At the HSE06 level, Na$_4$Cs$_4$Po$_3$Te [I4mm, No. 107] shows an atomic volume of 42.7 Å^3/atom.

At the vdW-DF3-opt2 level, InAgC$_4$N$_4$ [P$\bar{4}$3m, No. 215] shows a formation energy of 0.53 eV per atom.